As measured, CuAlTe2 (I-42d) has a density of 5.5 g/cm³ (chalcopyrite) and a = 5.96, c = 11.77 Å (chalcopyrite, 298 K). Calculations on CuAlTe2 in I-42d with PBEsol yield a ρ of 5.334 g/cc, a mean nearest-neighbor separation of 2.574 angstrom, a unit-cell parameter a of 6.001 angstrom, a c lattice constant of 11.95 angstrom and a mean distance between the tellurium site and the 4 closest atoms of 2.596 angstrom.

With PBE, we obtain for FeCoNi in I4mm (at 16 GPa) a total density of states (TDOS) at EF of 1.168 states/eV per atom, a mean carrier speed at the Fermi energy of 2.618 10⁵ m/s, a spin polarization near the Fermi level of -67.16 % and a highest spin magnetic moment among all atomic sites of 2.426 Bohr magnetons.

With GLLB-SC, we obtain for WMoSe3Te in P3m1 (-1.5% uniaxial strain along [11-20]) a calculated energy gap of 1.2 eV.

Calculations on rhombohedral ordered InAl0.5Ga0.5O3 in No. 146 (sheared by +1.5% between the [1-100] and [0001] axes) with GLLB-SC (remark: doubtful) yield a harmonic mean of the directional hole effective masses of 1.799 m_0.

Calculations on monoclinic ordered YSc1.5In0.5N3 in No. 8 with PBE yield an enthalpy of formation of -1.4 eV/atom.

With HSE06, we obtain for ScCu2GaO4 in P312 (remark: doubtful: it includes the strain energy of another functional's geometry) a configurational energy (P-3m1 ordering taken as zero) of -1.783 meV atom⁻¹.

With PBE, we obtain for wurtzite mercuric selenide in No. 186 a lowest ω_opt(Γ) (< 0 if imaginary) of 21.24 cm⁻¹.

With PBE, we obtain for rhombohedral BiGaN2 in No. 166 (remark: without LO-TO splitting) a maximum zone-center phonon frequency (no LO-TO splitting) of 457 cm⁻¹.

Calculations on tetragonal Pd3P in No. 82 with r2SCAN yield a density of states N(E) averaged over approximately EF ± 0.4 eV of 0.389 states/eV per atom.

Calculations on cubic Rb2KInF6 in No. 225 (+3.6% (001) biaxial strain, out-of-plane dimension fixed) with SevenNet-l3i5 (machine-learned potential) yield an energy relative to the unstrained structure of 10.94 meV atom⁻¹ and an average in-plane stress (tensile positive) of 2.163 GPa.

Calculations on trigonal GeSn2SSe2 in No. 156 with PBEsol yield a lowest ω_opt(Γ) (< 0 if imaginary) of 42.83 cm⁻¹.

Calculations on orthorhombic ordered Hf0.5Ti0.5O2 in No. 30 with PBE yield a calculated smallest valence-to-conduction band gap at the same k-point of 3.123 eV.

Calculations on LiTi3Se6 in P-3m1 with PBE+D3(BJ) yield a unit-cell parameter a of 3.514 angstrom, a c lattice constant of 18.11 angstrom, a ρ of 5.355 g/cc and a mean nearest-neighbor separation of 2.554 angstrom.

Calculations on orthorhombic K4NaMnO4 in No. 59 with r2SCAN yield a calculated band gap on the k-point mesh, which may exceed the true gap (0 if below 0.1 eV) of 1.05 eV.

Calculations on CuAu-type In0.5Ga0.5P with r2SCAN yield a Debye temperature (elastic) of 363.6 K.

Calculations on trigonal TaBGe2 in No. 156 with LDA yield a mean atomic volume of 16 Å³ per atom.

Calculations on a sheet of GeSb2Se4 (+1% uniaxial strain in its plane, at right angles to a shortest lattice vector) with LDA yield an energy relative to the unstrained structure of 0.618 meV atom⁻¹ and a σ2D (uniaxial, tensile positive) of 0.970 N/m.

With PET-OMat-S (machine-learned potential), we obtain for hexagonal WZrN2 in No. 194 a mean atomic volume of 11 Å³ per atom.

Calculations on BaCaF4 in R-3m with HSE06@PBE yield a calculated energy gap of 8.6 eV.

Experiment gives Se (P3121) a density of 4.79 g/cm³ (metallic, 298 K) and a = 4.366, c = 4.954 Å (γ, A8, 298 K). Calculations on trigonal selenium with PBE yield a ρ of 4.439 g/cc, a mean nearest-neighbor separation of 2.402 angstrom, a c lattice constant of 5.046 angstrom and a mean distance between the selenium site and the 2 closest atoms of 2.402 angstrom.

Calculations on a sheet of Hf2ZrS2Se4 (+2% biaxial strain in its plane) with PBE yield an energy relative to the unstrained structure of 8.110 meV atom⁻¹ and a mean in-plane 2D stress (positive = tensile) of 1.542 N/m.

Measurements on unstrained Sc2O2S (P63/mmc) find a = 3.52, c = 12.519 Å. Calculations on hexagonal scandium oxysulfide (Sc2O2S) in No. 194 (+0.5% axial strain in the [1-100] direction) with PBEsol yield a unit-cell parameter a of 3.521 angstrom, a c lattice constant of 12.44 angstrom, a ρ of 3.842 g/cc, a mean nearest-neighbor separation of 2.213 angstrom, a min. Sc–1NN distance of 2.092 angstrom and a distance from scandium to the furthest atom in its first coordination sphere of 2.148 angstrom.

Experiment gives Fe3Si (Cu2MnAl type, Fm-3m) an ordered moment of 2.15 μB (for Fe, Fe II site). With LDA, we obtain for cubic triiron silicide (Fe3Si) in No. 223 a spin polarization near the Fermi level of 4.42 % and a highest spin magnetic moment among all atomic sites of 1.986 Bohr magnetons.

With PBEsol, we obtain for rhombohedral ordered Ge2.5Si1.5C in No. 160 a calculated energy gap of 0.0 eV.